Computed values

amorphous Ga-Zn oxide (Ga:Zn = 5:1), Ga atom (bonded to 4 O; 2.98 Å from the defect) at interstitial H (charge -1; as H on metal; nearest metals Zn at 1.6 Å, Ga at 1.7 Å, Ga at 3.0 Å, Ga at 3.1 Å and Ga at 3.6 Å) by r2SCAN (remark: not checked against measurements; a learned potential made the glass; usually not the lowest form at this charge; without the cell's charged background, about 0.2 eV higher per unit of positive charge; with the core hole its sign may differ) => Ga 1s binding energy shift in the initial-state approximation, relative to the Ga mean in the pristine film 0.25 eV, initial-state gallium 1s core-electron binding energy minus that of the same atom without the defect -0.15 eV
amorphous In-Ga oxide (In:Ga = 1:5), Ga atom (bonded to 5 O; 3.04 Å from the defect) at interstitial H (charge +1; as a hydroxyl; nearest metals Ga at 2.4 Å, Ga at 2.5 Å, Ga at 2.6 Å, Ga at 3.0 Å and Ga at 3.4 Å) by r2SCAN (remark: not checked against measurements; a learned potential made the glass; without the cell's charged background, about 0.2 eV higher per unit of positive charge; with the core hole its sign may differ) => Ga 1s binding energy shift in the initial-state approximation, relative to the Ga mean in the pristine film -0.06 eV, initial-state gallium 1s core-electron binding energy minus that of the same atom without the defect 0.03 eV
amorphous Ga2O3, Ga atom (neighbours O at 1.91, 1.91, 1.96 and 2.01 Å; H at 1.57 Å; nearest metal Ga at 2.77 Å; 1.57 Å from the defect) at an O vacancy with one H 2.1 Å away (charge -1; as H on metal; the missing O was bonded to 3 Ga; the metals nearest to the vacant site are Ga at 1.4 Å, Ga at 1.6 Å, Ga at 2.2 Å, Ga at 3.2 Å and Ga at 3.6 Å) by r2SCAN (remark: not checked against measurements; a learned potential made the glass; metals trap two of the electrons; without the cell's charged background, about 0.2 eV higher per unit of positive charge; with the core hole its sign may differ) => Ga 1s binding energy shift in the initial-state approximation, relative to the Ga mean in the pristine film -0.18 eV, initial-state gallium 1s core-electron binding energy minus that of the same atom without the defect -0.26 eV
amorphous gallium zinc oxide with an atomic Ga:Zn ratio of 2:1, Ga atom (bonded to 4 O; 3.61 Å from the defect) at an O vacancy holding one H (charge -1; as H on metal; the missing O was bonded to 2 Ga and 1 Zn; nearest metals Ga at 1.7 Å, Zn at 2.0 Å, Ga at 2.5 Å, Zn at 3.0 Å and Ga at 3.1 Å) by r2SCAN (remark: not checked against measurements; a learned potential made the glass; metals trap two of the electrons; without the cell's charged background, about 0.2 eV higher per unit of positive charge; with the core hole its sign may differ) => Ga 1s binding energy shift in the initial-state approximation, relative to the Ga mean in the pristine film 0.21 eV, initial-state gallium 1s core-electron binding energy minus that of the same atom without the defect -0.01 eV
amorphous mixed oxide of indium, gallium and zinc in the atomic proportions 1:4:1, Ga atom (bonded to 4 O; 3.84 Å from the defect) at an O vacancy holding one H (charge +1; as H on metal; the missing O was bonded to 1 In, 2 Ga and 1 Zn; nearest metals Ga at 1.8 Å, Zn at 2.1 Å, Ga at 2.3 Å, In at 2.4 Å and Ga at 3.5 Å) by r2SCAN (remark: not checked against measurements; a learned potential made the glass; without the cell's charged background, about 0.2 eV higher per unit of positive charge; with the core hole its sign may differ) => Ga 1s binding energy shift in the initial-state approximation, relative to the Ga mean in the pristine film 0.71 eV, initial-state gallium 1s core-electron binding energy minus that of the same atom without the defect 0.17 eV
amorphous indium gallium oxide with an atomic In:Ga ratio of 1:2, Ga atom (bonded to 4 O; to 5 O without the defect; 3.36 Å from the defect) at an O vacancy (charge 0; the missing O was bonded to 3 Ga; nearest metals Ga at 1.5 Å, Ga at 1.6 Å, Ga at 2.6 Å, In at 3.1 Å and Ga at 3.4 Å) by r2SCAN (remark: not checked against measurements; a learned potential made the glass; with the core hole its sign may differ) => Ga 1s binding energy shift in the initial-state approximation, relative to the Ga mean in the pristine film -0.38 eV, initial-state gallium 1s core-electron binding energy minus that of the same atom without the defect -0.12 eV